Formula; System; Functional; Remark; Equilibrium charge state at EF = E_VBM of Si [e]; Stable charge state with the Fermi level at the conduction band minimum of Si [e]
P on Si's site with added H near the interface of Si4O5N2 on Si(001); 3.5 Å into the Si from interface 1; DFT-r2SCAN; "one site in one model; shallow levels aren't counted; its depth differs with its charge"; 2; 0.00
nitrogen vacancy near the interface of silicon (111) with Si₃N₄; d = 3.2 Å from interface 1 into a-Si₃N₄, local coordination 3 × Si; DFT-r2SCAN; "one site in one model; shallow levels aren't counted"; 1; -1
interstitial H near the interface of HfO2/SiO2 on Si(001); 4.8 Å into the amorphous HfO2 from interface 2, the first interface of SiO2 with HfO2, bonded to 1 O at charge +1, bonded to 3 Hf at charge -1; DFT-HSE06; "one site in one model; shallow levels aren't counted"; 1; -1
interstitial H near the SiO₂/Si(001) interface; 0.6 Å from interface 1 in a-SiO₂, bonded to 2 Si for q = +1 and to 1 Si for q = -1; HISS; "one site in one model; shallow levels aren't counted; its depth differs with its charge"; 1; -1